Computed values

Ag3Pd [Pmmn], neutral Pd antisite on the Ag site (Pd_Ag) (site 2 of 2), supercell of 32 atoms, under palladium-rich conditions
functional: r2SCAN+rVV10
remark: doubtful: it includes the strain energy of another functional's geometry
defect formation enthalpy ΔH_f: -0.09 eV

Co3CuGe4Y2 [P-4m2], neutral Cu antisite on the Co site (Cu_Co) (4-fold site), 30-atom supercell, referenced to the pure elements
functional: r²SCAN
remark: doubtful
defect formation enthalpy ΔH_f: -0.24 eV

C5HfNb2Ta2 [C2/m], neutral Hf antisite on the Ta site (Hf_Ta), 30-atom supercell, referenced to the pure elements
functional: GGA-PBEsol
defect formation enthalpy ΔH_f: -0.69 eV

CsKZnSn [Amm2], neutral Cs-on-K antisite, 32-atom cell, from the pure elements
functional: r2SCAN+D3(BJ)
defect formation enthalpy ΔH_f: -0.14 eV